Computed values

r2SCAN on HSE06 geometries run on beta-Si3N4 (space group P63/m), Pd on Si's site, charge +1, spin 1/2, about Cs symmetry, nucleus: Si with 4 N at 1.72 to 1.73 Å, 3.15 Å from the atom with the most spin, mean of 2 alike (remark: the isotropic part lacks core polarization) finished: ²⁹Si a_iso = -7.38 MHz, anisotropic ²⁹Si hyperfine constant b (A∥ = a + 2b) = -1.22 MHz
r2SCAN-D4/SMD//B3LYP-D4 run on Si(SiH₃)₃–Cl + HF reaction in water (Si–Cl cleavage, cluster model of Si following a halogen etch), A-type (associative) path, +1 explicit H2O, 1 M etchant (remark: this method missed its lab check) finished: ΔG of the reactant complex vs. separated reactants (25 °C) = 32.5 kJ/mol, ΔG of the adduct intermediate with respect to the separate reactants at 25 °C = 45.6 kJ/mol, Gibbs energy ΔG of the post-reactive complex relative to the reactants at infinite separation (25 °C) = 24.4 kJ/mol